compound	symmetry	method	remark	result
ZnNiAl4O8	R3m, no. 160	r2SCAN	-	maximum magnetic moment on an individual atom 1.61 Bohr magnetons; magnetic polarization J 0.00 T; E(lowest non-FM order) − E(FM) -10 meV per magnetic atom
Gd3Ni6Ga2	Im-3m, no. 229	r2SCAN	the magnetic order is undecided	maximum magnetic moment on an individual atom 7.09 Bohr magnetons; magnetic polarization J 1.49 T; spin polarization ratio at the Fermi energy (absolute value) 17 %; E(lowest non-FM order) − E(FM) 3 meV per magnetic atom
Cr4Sn3Ru(PO4)8	Cm, no. 8	HSE06	the magnetic order is undecided	maximum magnetic moment on an individual atom 3.11 Bohr magnetons; magnetic polarization J 0.29 T; E(lowest non-FM order) − E(FM) 0.0 meV per magnetic atom
FeGa35N36	P3m1, no. 156	r2SCAN	-	maximum magnetic moment on an individual atom 3.61 Bohr magnetons; magnetic polarization J 0.00 T; E(lowest non-FM order) − E(FM) -4 meV per magnetic atom
Mg7NiIn8F40	P-1, no. 2	r2SCAN	the magnetic order is undecided	maximum magnetic moment on an individual atom 1.72 Bohr magnetons; magnetic polarization J 0.03 T; E(lowest non-FM order) − E(FM) 0.0 meV per magnetic atom
GdNi2Ga	Pna21	r2SCAN	the magnetic order is undecided	maximum magnetic moment on an individual atom 7.04 Bohr magnetons; magnetic polarization J 1.31 T; spin polarization ratio at the Fermi energy (absolute value) 15 %; E(lowest non-FM order) − E(FM) 3 meV per magnetic atom
MnCo3Ga4	P4/mmm, no. 123	r2SCAN	-	maximum magnetic moment on an individual atom 3.19 Bohr magnetons; magnetic polarization J 0.26 T; spin polarization ratio at the Fermi energy (absolute value) 18 %; E(lowest non-FM order) − E(FM) 11 meV per magnetic atom
Ta11Cr4	P4_2/mnm, no. 136	r2SCAN	-	maximum magnetic moment on an individual atom 2.11 Bohr magnetons; magnetic polarization J 0.00 T; spin polarization ratio at the Fermi energy (absolute value) 0.00 %; E(lowest non-FM order) − E(FM) -65 meV per magnetic atom
CeFe4Al8	I4/mmm, no. 139	r2SCAN	-	maximum magnetic moment on an individual atom 2.13 Bohr magnetons; magnetic polarization J 0.02 T; spin polarization ratio at the Fermi energy (absolute value) 1 %
MnGe2Se4	C2/m, no. 12	r2SCAN+rVV10	-	maximum magnetic moment on an individual atom 4.40 Bohr magnetons; magnetic polarization J 0.00 T; E(lowest non-FM order) − E(FM) -7 meV per magnetic atom
Mg32MnPt16Sn15	Fmm2, no. 42	r2SCAN	the magnetic order is undecided	maximum magnetic moment on an individual atom 4.16 Bohr magnetons; magnetic polarization J 0.04 T; spin polarization ratio at the Fermi energy (absolute value) 3 %
Li4NpO5	I4/m, no. 87	r2SCAN+U	-	maximum magnetic moment on an individual atom 1.00 Bohr magnetons; magnetic polarization J 0.00 T; E(lowest non-FM order) − E(FM) -4 meV per magnetic atom
Ba2Ce2O5	Pbam, no. 55	r2SCAN	the magnetic order is undecided	maximum magnetic moment on an individual atom 0.69 Bohr magnetons; magnetic polarization J 0.00 T
Eu5Rh2	C2/c, no. 15	r2SCAN+rVV10	-	maximum magnetic moment on an individual atom 6.84 Bohr magnetons; magnetic polarization J 2.10 T; spin polarization ratio at the Fermi energy (absolute value) 41 %; E(lowest non-FM order) − E(FM) 19 meV per magnetic atom
Gd6WO12	R-3, no. 148	r2SCAN+rVV10	-	maximum magnetic moment on an individual atom 6.83 Bohr magnetons; magnetic polarization J 0.00 T; E(lowest non-FM order) − E(FM) -5 meV per magnetic atom
Ni3Pt4	R3, no. 146	PBEsol	-	maximum magnetic moment on an individual atom 0.74 Bohr magnetons; magnetic polarization J 0.41 T; spin polarization ratio at the Fermi energy (absolute value) 50 %; E(lowest non-FM order) − E(FM) 34 meV per magnetic atom
CaRuO4	I4_1/a, no. 88	r2SCAN	-	maximum magnetic moment on an individual atom 0.79 Bohr magnetons; magnetic polarization J 0.00 T; E(lowest non-FM order) − E(FM) -12 meV per magnetic atom
Ca23CrSn4O32	P2/m, no. 10	r2SCANh	the magnetic order is undecided	maximum magnetic moment on an individual atom 3.29 Bohr magnetons; magnetic polarization J 0.05 T
CsPrMnTe3	Cmcm, no. 63	r2SCAN+rVV10	4f moments left out	maximum magnetic moment on an individual atom 4.29 Bohr magnetons; magnetic polarization J 0.00 T; E(lowest non-FM order) − E(FM) -49 meV per magnetic atom
Sr7Cu16FeO24	C2, no. 5	r2SCAN+U	-	maximum magnetic moment on an individual atom 3.49 Bohr magnetons; magnetic polarization J 0.07 T; E(lowest non-FM order) − E(FM) -144.5 meV per magnetic atom
Ti3PdZn2	P4mm, no. 99	r2SCAN	the magnetic order is undecided	maximum magnetic moment on an individual atom 0.18 Bohr magnetons; magnetic polarization J 0.03 T; spin polarization ratio at the Fermi energy (absolute value) 4 %; E(lowest non-FM order) − E(FM) 0.0 meV per magnetic atom
Ti4OsBi2	I4/mcm, no. 140	r2SCAN	-	maximum magnetic moment on an individual atom 0.57 Bohr magnetons; magnetic polarization J 0.00 T; E(lowest non-FM order) − E(FM) -12 meV per magnetic atom
CaNi	R-3m, no. 166	r2SCAN+rVV10	the magnetic order is undecided	maximum magnetic moment on an individual atom 0.15 Bohr magnetons; magnetic polarization J 0.03 T; spin polarization ratio at the Fermi energy (absolute value) 30 %; E(lowest non-FM order) − E(FM) 0.0 meV per magnetic atom
2H-VTe2	-	r2SCAN+rVV10	-	maximum magnetic moment on an individual atom 1.22 Bohr magnetons; magnetic polarization J 0.00 T; E(lowest non-FM order) − E(FM) -4 meV per magnetic atom